Calculated properties

wurtzite AlN (P63mc), Li on Al's site next to O on N's site, charge +1, spin 1, about Cs symmetry, nucleus: Al with 4 N at 1.87 to 1.92 Å, 1.92 Å from the atom with the most spin, mean of 2 alike / PBEsol on HSE06 geometries / quadrupole coupling eQVzz/h of ²⁷Al 5.03 MHz / net spin on the atom (in its Voronoi cell) 0.004 electrons